Calculations on migration of the vanadium interstitial in tetragonal germania (path: the lowest for long-range travel along one line, charge +2) with GGA-PBEsol (remark: the supercell may bias an open shell's anisotropy; not checked against measurements) yield a biaxial strain sensitivity of the activation energy for migration, (001) plane, tension positive of -114 meV/%, a smallest signed change in migration barrier per unit tensile strain over all orientations, uniaxial stress along [100] of -34 meV/% and an upper limit over orientations of the slope of hopping barrier versus tensile strain, uniaxial loading along [100] of -23 meV/%.